DFT results

At the PET-MAD-S 1.6 (machine-learned potential) level, AgCu2AuSn2 in I4mm, No. 107 shows a K0 of 84 GPa. According to r2SCAN meta-GGA, a Mg-on-Na substitution in nitratine (NaNO3) (1/8 substitution) has a substitution energy of -0.06 eV.